1. tungsten disilicide [I4/mmm], C11b structure, under a constant hydrostatic pressure of 8 GPa, in tension along [001], other stresses relaxed, stress and strain counted from the hydrostatic state: DFT-r2SCAN (remark: past the first instability in r2SCAN) d<sub>min</sub>(W–Si) at peak stress (neighbor pairs of the unstrained lattice) 2.6 Å, longest W-Si distance at maximum stress among pairs that are neighbours in the undeformed lattice 3.11 Å, minimum Si–Si distance at maximum stress among atoms that are neighbors in the unstrained crystal 2.75 Å, maximum Si-Si distance at maximum stress among pairs that are neighbors at zero strain 2.86 Å
2. W-substituted (112)[1-10] STGB (Mo site) of C11b MoSi<sub>2</sub>, 4.89 solute atoms per nm²: DFT-r2SCAN (remark: the solute's site lies off the boundary plane) minimum W-Si distance 2.59 Å, q<sub>Bader</sub>(W solute) 0.32 e, grain boundary expansion relative to the clean boundary, measured along the boundary normal -0.01 Å
3. W on the Ti sublattice at the (011) twin in C54 TiSi<sub>2</sub>, 3.53 solute atoms per nm², with a the shortest axis and c the longest: DFT-r2SCAN (remark: the solute's site lies off the boundary plane) minimum W-Si distance 2.50 Å, q<sub>Bader</sub>(W solute) 0.12 e, grain boundary expansion relative to the clean boundary, measured along the boundary normal -0.03 Å